Task: estimate the DFT (r2SCAN) result for ordered In0.5Al0.5S (Cm) (using the InAlSe2 cell parameters).
Answer: calculated minimum direct band gap 1.923 eV